Simulation summary

LiTaO3 (Cmcm), -1% biaxial strain in the (100) plane | PBEsol | strain energy E_s 1.923 meV atom⁻¹ | mean in-plane stress (negative in compression) -1.989 GPa
strontium lanthanum gallate (I4mm), -1% uniaxial strain parallel to [110] | PET-OMAD-S+D3(BJ) (machine-learned potential) | strain energy E_s 0.706 meV atom⁻¹ | axial stress under uniaxial loading (tensile positive) -1.706 GPa
lutetium niobate (P2/c), -0.75% isotropic strain within the (001) plane | PBEsol | strain energy E_s 1.399 meV atom⁻¹ | mean in-plane stress (negative in compression) -2.195 GPa
WCrS2Se2 (P3m1), -3% biaxial strain in the (0001) plane, other dimensions held | PBE+D3(BJ) | strain energy E_s 28.24 meV atom⁻¹ | mean in-plane stress (negative in compression) -8.791 GPa
ZrNb5CN5 (P4mm), -1.6% uniaxial strain parallel to [001] | MACE-MPA-0 (machine-learned potential) | strain energy E_s 3.247 meV atom⁻¹ | axial stress under uniaxial loading (tensile positive) -5.978 GPa
wurtzite gallium(III) nitride (P6_3mc), biaxially strained by +3% in the (0001) plane, cell otherwise fixed | SevenNet-l3i5 (machine-learned potential) | strain energy E_s 27.35 meV atom⁻¹ | mean in-plane stress (negative in compression) 11.66 GPa
ordered Sn0.125Si0.375Ge0.5 (I-42m), applied [001]–[110] shear of +2.4% | GFN1-xTB (tight binding) | strain energy E_s 1.824 meV atom⁻¹ | τ 1.005 GPa
Tl2OsCl3Br3 (Fmm2), +1.2% isotropic strain within the (001) plane | SevenNet-l3i5 (machine-learned potential) | strain energy E_s 0.353 meV atom⁻¹ | mean in-plane stress (negative in compression) 0.147 GPa
Cs2HgO2 (I4/mmm), +2% biaxial strain in the (001) plane, other dimensions held | PBE | strain energy E_s 1.981 meV atom⁻¹ | mean in-plane stress (negative in compression) 0.632 GPa
ordered Sn0.25Ge0.125Si0.625 (Cm), under uniaxial strain of +2.4% in the [001] direction, other dimensions fixed | PBE | strain energy E_s 4.745 meV atom⁻¹ | axial stress under uniaxial loading (tensile positive) 2.580 GPa
pyrochlore AgTaO3 (Fd-3m), +1.2% biaxial strain in the (110) plane | MACE-MPA-0 (machine-learned potential) | strain energy E_s 3.066 meV atom⁻¹ | mean in-plane stress (negative in compression) 2.777 GPa
glaserite-type K3NaCr2O8, under uniaxial strain of +3% in the [0001] direction, other dimensions fixed | r2SCAN | strain energy E_s 2.928 meV atom⁻¹ | axial stress under uniaxial loading (tensile positive) 2.135 GPa
ordered InSb0.5As0.5 (P-4m2), +1.5% uniaxial strain parallel to [001] | PBE | strain energy E_s 0.917 meV atom⁻¹ | axial stress under uniaxial loading (tensile positive) 0.603 GPa
alpha-silicon nitride, -1% isotropic strain within the (0001) plane | PET-OMat-S (machine-learned potential) | strain energy E_s 3.201 meV atom⁻¹ | mean in-plane stress (negative in compression) -4.782 GPa
stannous oxide, 2D form, +0.5% uniaxial strain along the shortest lattice vector | r2SCAN | strain energy E_s -0.028 meV atom⁻¹ | uniaxial stress (tension positive) 0.014 N/m
NaMgAs (P4/nmm), -0.75% biaxial strain in the (001) plane | WC | strain energy E_s 0.616 meV atom⁻¹ | mean in-plane stress (negative in compression) -0.589 GPa
zinc-blende cadmium(II) sulfide, +0.75% isotropic strain within the (111) plane | PET-MAD-S 1.6+D3(BJ) (machine-learned potential) | strain energy E_s 0.899 meV atom⁻¹ | mean in-plane stress (negative in compression) 0.717 GPa
ordered Hf0.5Ti0.5Si (Pmc2_1), +3% isotropic strain within the (001) plane | PET-OMat-S (machine-learned potential) | strain energy E_s 22.66 meV atom⁻¹ | mean in-plane stress (negative in compression) 7.349 GPa
PtPd2NiSi4 (Pm), -2% isotropic strain within the (001) plane | MACE-MPA-0 (machine-learned potential) | strain energy E_s 8.027 meV atom⁻¹ | mean in-plane stress (negative in compression) -4.649 GPa
ordered Ge0.375Si0.625 (Amm2), biaxially strained by +2% in the (100) plane, cell otherwise fixed | Tersoff (force field) | strain energy E_s 10.96 meV atom⁻¹ | mean in-plane stress (negative in compression) 4.009 GPa
ordered Ge0.3Si0.7 (R3m), -0.8% isotropic strain within the (010) plane | GFN1-xTB (tight binding) | strain energy E_s 1.521 meV atom⁻¹ | mean in-plane stress (negative in compression) -1.326 GPa
MgZn3O4 (P3m1), -1.5% biaxial strain in the (0001) plane | rigid-ion Morse (force field) | strain energy E_s 3.055 meV atom⁻¹ | mean in-plane stress (negative in compression) -2.852 GPa
wurtzite Si0.5Ge0.5 (P6_3mc), +3% isotropic strain within the (0001) plane | Tersoff (force field) | strain energy E_s 22.73 meV atom⁻¹ | mean in-plane stress (negative in compression) 5.442 GPa
TiPtSi2 (P21/m), +0.75% biaxial strain in the (001) plane | PET-MAD-S 1.6 (machine-learned potential) (remark: doubtful: it relaxed to a cell whose proportions differ from the given one's by over 8%) | strain energy E_s 0.356 meV atom⁻¹ | mean in-plane stress (negative in compression) 0.528 GPa